DFT results

## Ge1 Pd5 (#12)
vdW-DF3-opt1 results
remark: doubtful: it includes the strain energy of another functional's geometry
E_form: -0.3 eV/atom

## ordered PdSe₀.₇₅S₁.₂₅ (#156)
PET-OMat-S (machine-learned potential) results
remark: doubtful: it includes the strain energy of another functional's geometry
E_form: -0.2 eV/atom

## Cd1 Cu2 S2 Se2 V1 (#42)
PBEsol results
E_form: -0.4 eV/atom

## Al2Ge2O7 (C2/m)
HSE06 results
E_form: -2.3 eV/atom